Calculated properties

[SCAN+rVV10] PdCoO3 (space group R-3, rhombohedral), neutral Co self-interstitial (Co_i), 40-atom simulation cell: density of states within about 0.4 eV of the Fermi energy = 0.661 states/eV per atom
[DFT (r2SCAN)] Sn4Pt3RhCa2 (space group P-4m2, tetragonal): density of states within about 0.4 eV of the Fermi energy = 0.432 states/eV per atom
[DFT (r2SCAN)] HfNbTi3C5 (space group R3m), Ta substituting for Ti (site 3 of 3), 1 in 12: density of states within about 0.4 eV of the Fermi energy = 0.223 states/eV per atom
[HSE06+D3(BJ)] WTaS2Se2 (space group R3m, rhombohedral), As-on-S substitution (As_S) (next to 3 W), doped with 25% arsenic: density of states within about 0.4 eV of the Fermi energy = 0.454 states/eV per atom
[DFT-PBEsol] MgTiTa (space group P4/nmm), W substituting for Ta, 1 in 8: density of states within about 0.4 eV of the Fermi energy = 0.968 states/eV per atom
[DFT-PBEsol] TiWTa2C4 (space group Cmmm, orthorhombic), neutral C-site vacancy (V_C) (next to 2 Ta, 2 Ti and 2 W), 32-atom simulation cell: density of states within about 0.4 eV of the Fermi energy = 0.329 states/eV per atom
[hybrid DFT (HSE06)] RhNb (space group Pmma, orthorhombic), Cr-on-Nb substitution (Cr_Nb) (site 1 of 2), on 1 of 12 sublattice sites: density of states within about 0.4 eV of the Fermi energy = 0.659 states/eV per atom, spin polarization near the Fermi level = -1.49 %, total spin magnetic moment of the cell = 3.185 μB, maximum atom-resolved spin moment = 3.561 μB
[r2SCAN+D3(BJ)-ATM] Ti6InBi (space group Pm-3), neutral Bi-on-Ti antisite, 32-atom cell: density of states within about 0.4 eV of the Fermi energy = 1.231 states/eV per atom